DFT results

DFT-r2SCAN run on SrCmAtO6 (space group P-31c) finished: Cm-site μ_spin magnitude (incl. SO coupling) = 6.10 μ_B
DFT-HSE06 run on FePd2F8 (space group C2/m, monoclinic) finished: computed band-gap energy = 0.00 eV
r2SCAN+rVV10 run on Tl3NpSe4 (space group C2/c, monoclinic) finished: energy separation between the spin-up and spin-down valence band maxima = 0.03 eV, energy separation between the spin-up and spin-down conduction band minima = 0.13 eV
DFT-r2SCAN run on NiIrPt2 (space group Cmmm, orthorhombic) finished: enthalpy of formation = -0.05 eV per atom
r2SCAN+rVV10 run on K2Cd2TeSe2 (space group C2/m, monoclinic) finished: electron DOS mass mde = 0.23 m_e, effective density of states for electrons at T = 300 K = 2.7e+18 per cm³, energy separation to the next conduction band = 1.61 eV, effective hole mass = 0.82 m_e, hole density-of-states effective mass = 2.4 m_e, valence-band effective DOS at 300 K = 9.3e+19 per cm³
r2SCAN+rVV10 run on Cs3CeU2S6 (space group C2/m, monoclinic) finished: NN U–S separation = 2.84 Å, NN Ce–S separation = 2.88 Å, NN Cs–S separation = 3.48 Å
DFT-r2SCAN run on HoAl3 (space group R-3m, rhombohedral) finished: enthalpy of formation = -0.47 eV per atom
r2SCAN+rVV10 run on Nb3SCl7 (space group P3m1, trigonal) finished: ab-plane hole mass = 7.0 m_e, hole effective mass along the c axis = 11 m_e
r2SCAN+rVV10 run on K4Ce3BiSe8 (space group R-3m, rhombohedral) finished: enthalpy of formation = -1.75 eV per atom
r2SCAN+U run on MgNiP2O7 (space group C2, monoclinic) finished: stiffness matrix element C11 = 248 GPa, stiffness matrix element C12 = 64.5 GPa, stiffness matrix element C13 = 95.5 GPa, stiffness matrix element C22 = 230 GPa, stiffness matrix element C23 = 124 GPa, stiffness matrix element C33 = 237 GPa
r2SCAN+U run on MgNi4O8 (space group R-3m, rhombohedral) finished: electron DOS mass mde = 2.4 m_e, effective density of states for electrons at T = 300 K = 9.6e+19 per cm³, energy difference from the first conduction band to the next with the same spin = 0.00 eV, effective hole mass = 2.4 m_e, hole density-of-states effective mass = 4.7 m_e, valence-band effective DOS at 300 K = 2.5e+20 per cm³
DFT-HSE06 run on LiHfON (space group P4/mmm, tetragonal) finished: computed direct band gap = 0.75 eV, computed band-gap energy (incl. SOC) = 0.63 eV, computed direct gap Eg,dir with spin-orbit coupling included = 0.63 eV
DFT-r2SCAN run on Nb2NiPd (space group P4/mmm, tetragonal) finished: mean interband ε″ (800–2500 nm) = 47
r2SCAN+U run on Sr4CoMn2O9 (space group P1, triclinic) finished: valence-band effective DOS at 300 K = 4.9e+20 per cm³, energy separation to the next valence band of the same spin = 0.05 eV, splitting between the highest spin-up and highest spin-down valence states = 0.00 eV
DFT-r2SCAN run on ordered CoGa0.5Al0.5 (space group P4/mmm, tetragonal) (remark: metallic, and in good metals electrons carry most of the heat) finished: Wiedemann–Franz electronic thermal conductivity at 300 K = 150 W m-1 K-1, ratio of bulk to shear moduli (K/G) = 1.52, longitudinal acoustic velocity = 6.53 km s⁻¹, S-wave velocity VS = 3.87 km s⁻¹, average acoustic velocity = 4.28 km s⁻¹, Debye temperature = 565 K, minimum phonon thermal conductivity = 1.6 W m-1 K-1
DFT-r2SCAN run on PtSbP (space group P21/c) finished: mean atomic volume = 19.8 Å³/atom